Computed values

Ca3NiPd6Pt2 (R-3m) was studied in DFT-r2SCAN, where its average volume of calcium atoms by Bader partitioning equals 13.2 Å³, its average volume of nickel atoms by Bader partitioning equals 14.9 Å³, its average volume of palladium atoms by Bader partitioning equals 19.6 Å³ and its average volume of platinum atoms by Bader partitioning equals 21.0 Å³.
Dy2OS2 (Pnma) was studied in r2SCAN shifted to the HSE06 gap, where its RI at 589 nm (along a) equals 2.34, its index of refraction for b-polarized light (589 nm) equals 2.49 and its refractive index n in the crystallographic c direction at λ = 589 nm equals 2.48.